When orthorhombic Mn4NbSc3 (Pmmm, No. 47) is calculated with MACE-MPA-0 (machine-learned potential), the lowest Γ-point phonon frequency excluding acoustic modes (imaginary reported as negative) is 50.43 cm⁻¹.
When TaHf7N4 (P3m1) (on the lattice of TaNb7N4) is calculated with rev-vdW-DF2, the density of states within about 0.4 eV of the Fermi energy is 0.546 states/eV per atom.
When monoclinic VHf2S2Se4 (Cm, No. 8) is calculated with r2SCAN+D3(BJ), the cell parameter a is 18.69 Å, the cell length b is 3.609 Å, the c-axis lattice parameter is 6.028 Å, the density ρ is 6.435 g/cm³, the mean NN distance is 2.530 Å and the conventional unit-cell parameter β is 90.28 degrees.
When hexagonal Sn2CoLa6 (P-62m, No. 189) is calculated with AM05, the density of states within about 0.2 eV of the Fermi energy is 1.384 states/eV per atom.
When Hg4Se3Te (R3m) (-1% biaxial strain in the (0001) plane) is calculated with Stillinger-Weber (force field), the atomic volume is 29.1 A^3/atom.
When trigonal Nb10Si7 (P-31m, No. 162) is calculated with DFT-PBEsol, the calculated band-gap energy is 0.00 eV.
When cubic GaHf4O8 (F-43m, No. 216) (-0.5% equibiaxial strain in (001)) is calculated with HSE03, the calculated band-gap energy is 0.00 eV.
We ran DFT-PBEsol on trigonal In3PAs2 (P-3m1, No. 164) and found that its lowest Γ-point phonon frequency excluding acoustic modes (imaginary reported as negative) is 63.61 cm⁻¹.
We ran hybrid DFT (HSE06) on orthorhombic Ni3Na2O4 (Immm, No. 71) and found that its calculated minimum vertical band gap is 2.961 eV.
We ran DSH on tetragonal TlNa2SbO4 (I-42m, No. 121) and found that its calculated minimum vertical band gap is 5.039 eV.
When tetragonal CuPt4Ni3 (P4/mmm, No. 123) is calculated with DFT (LDA), the density of states within about 0.2 eV of the Fermi energy is 1.580 states/eV per atom, the spin polarization near the Fermi level is -27.37 % and the max. atomic spin moment ms is 0.554 Bohr magnetons.
We ran DFT (LDA) on trigonal Y3PSb2 (P-3m1, No. 164) (+1.5% equibiaxial strain in (0001)) and found that its density of states within about 0.2 eV of the Fermi energy is 0.165 states/eV per atom.
We ran PET-OMat-S (machine-learned potential) on monoclinic BiSnAu (Cm, No. 8) (remark: doubtful; without LO-TO splitting) and found that its highest phonon wavenumber at q = 0 (without LO–TO splitting) is 91 cm⁻¹.
We ran DFT-PBEsol on monoclinic Ni3Ir4Fe2 (C2/m, No. 12) (remark: not the ground state) and found that its density of states within about 0.2 eV of the Fermi energy is 1.229 states/eV per atom, its spin polarization near the Fermi level is 6.21 % and its max. atomic spin moment ms is 2.185 Bohr magnetons.
We ran r2SCAN+rVV10 on rhombohedral ZnPd2MnSc4 (R-3m, No. 166) and found that its ΔHf is -0.46 eV per atom.
When rhombohedral CdMgSeTe (R3m, No. 160) ((10-10) plane strained biaxially by +2%, remaining dimensions unchanged) is calculated with DFT-PBEsol, the lowest Γ-point phonon frequency excluding acoustic modes (imaginary reported as negative) is 41.85 cm⁻¹.
We ran rVV10 on rhombohedral Ti2Al3Ta2 (R-3m, No. 166) and found that its ΔHf is -0.07 eV per atom.
Experiment gives unstrained MnAl (τ, P4/mmm) an ordered moment of 1.94 μB (for Mn). When MnAl (Pm-3m) (-1.5% uniaxial strain along [111]) is calculated with DFT-PBEsol, the density of states within about 0.2 eV of the Fermi energy is 1.042 states/eV per atom, the mean magnitude of the group velocity on the Fermi surface is 2.663 10⁵ m/s, the spin polarization near the Fermi level is -83.43 %, the max. atomic spin moment ms is 1.840 Bohr magnetons, the ΔE vs. the undeformed cell is 2.541 meV/atom and the longitudinal stress in uniaxial tension (+) or compression (−) is -4.317 GPa.
When a sheet of Ge2SeTe is calculated with HSE12s (remark: doubtful), the CBM depth below vacuum is 3.41 eV.
When rhombohedral YCaB2Se6 (R-3, No. 148) is calculated with OFR2 (remark: doubtful: the average over energy may be far from the value at the Fermi level itself, and can even change the other way), the density of states within about 0.2 eV of the Fermi energy is 0.711 states/eV per atom.
Experimentally, unstrained ZrFe2 (C15 Laves, Fd-3m) has a density of 7614 kg/m³ (polycrystal, theoretical density from lattice constant, XRD). We ran DFT-PBEsol on C15 ZrFe2 (Fd-3m) (-1.5% biaxial strain in the (001) plane) and found that its density ρ is 8.258 g/cm³, its mean NN distance is 2.551 Å, its distance from iron to the closest atom in its first coordination shell is 2.409 Å, its d_max from Fe to its first coordination shell is 2.448 Å and its out-of-plane strain ε⊥ for the (001) orientation is 1.616 %.
When rhombohedral B5P2BiSb2 (R3m, No. 160) is calculated with DFT (r2SCAN), the ΔHf is 0.28 eV per atom.
When hexagonal NiSe (P63/mmc, No. 194) is calculated with WC, the density of states within about 0.2 eV of the Fermi energy is 0.595 states/eV per atom and the mean magnitude of the group velocity on the Fermi surface is 4.291 10⁵ m/s.
When a sheet of GeSeTe is calculated with SOGGA (remark: without LO-TO splitting), the highest phonon wavenumber at q = 0 (without LO–TO splitting) is 254 cm⁻¹.